First-principles data

| crystal | system | method | remark | thermochemical threshold energy at 0 K [eV] |
|---|---|---|---|---|
| loss of Cl⁻ from TaCl3Br on gas-phase electron attachment to leave neutral TaCl2Br | - | ωB97M-V//ωB97X-D3(BJ) | not checked against measurements; a ground state's spin is unsure | 0.86 |
| the gas-phase ion-pair formation e⁻ + Hf(OiPr) → Hf⁺ + OiPr⁻ + e⁻ | - | ωB97M-V//ωB97X-D3(BJ) | not checked against measurements; spin-contaminated; an atom's spin-orbit lowering may be too small | 9.98 |
| gas-phase reaction e + Si(GeH3)Cl3 → Si(GeH3)Cl2 + Cl⁺ + 2e | - | ωB97M-V//ωB97X-D3(BJ) | not checked against measurements | 17.64 |
| the gas-phase dissociative ionization e⁻ + TeHBr → TeH + Br⁺ + 2 e⁻ | - | PBE0-D3(BJ)//ωB97X-D3(BJ) | not checked against measurements | 13.84 |
| gas-phase dissociative ionization e⁻ + Ti(OMe)3 → Ti(OMe)2⁺ + OCH3 + 2 e⁻ | - | PBE0-D3(BJ)//ωB97X-D3(BJ) | not checked against measurements | 10.82 |
| gas-phase ion-pair formation e⁻ + Ti(OEt)2 → Ti(OEt)⁺ + OEt⁻ + e⁻ | - | B2GP-PLYP-D3(BJ)//ωB97X-D3(BJ) | not checked against measurements | 9.40 |
| gas-phase ion-pair formation e⁻ + nBuSH → CH3CH2CH2CH2S⁺ (rearranged) + H⁻ + e⁻ | parent molecule: 1-butanethiol | ωB97M-V//ωB97X-D3(BJ) | not checked against measurements | 9.02 |
| gas-phase dissociative electron attachment e⁻ + Zn(CH2Ph)Cl → Zn(CH2Ph)⁻ + Cl | - | PBE0-D3(BJ)//ωB97X-D3(BJ) | not checked against measurements | 3.19 |
| loss of Br⁻ from TeO2Br2 on gas-phase electron attachment to leave neutral TeO2Br | - | r2SCAN-D4//ωB97X-D3(BJ) | not checked against measurements | -1.68 |
| the gas-phase dissociative electron attachment e⁻ + BF2Br → BF2 + Br⁻ | - | ωB97M-V//ωB97X-D3(BJ) | not checked against measurements | 1.18 |
| gas-phase reaction e + ZnClI → ZnI + Cl⁺ + 2e | - | PBE0-D3(BJ)//ωB97X-D3(BJ) | not checked against measurements | 17.22 |
| gas-phase reaction e + RuF2(CO) → RuF(CO) + F⁺ + 2e | - | ωB97M-V//ωB97X-D3(BJ) | not checked against measurements | 21.72 |
| gas-phase dissociative ionization e⁻ + ZnCl(Me-amd) → Zn(Me-amd)⁺ + Cl + 2 e⁻ | Me-amd: N,N'-dimethylacetamidinato | r2SCAN-D4//ωB97X-D3(BJ) | not checked against measurements | 11.28 |
| gas-phase dissociative electron attachment e⁻ + MoO2MeCl → MoO2Me + Cl⁻ | - | PBE0-D3(BJ)//ωB97X-D3(BJ) | not checked against measurements | 0.99 |
| loss of O⁻ from PtOBr on gas-phase electron attachment to leave neutral PtBr | - | r2SCAN-D4//ωB97X-D3(BJ) | not checked against measurements; a ground state's spin is unsure | 3.19 |
| Br⁻ formation via the gas-phase ion-pair process LuBr + e → Br⁻ + Lu⁺ + e | - | r2SCAN-D4//ωB97X-D3(BJ) | not checked against measurements | 7.34 |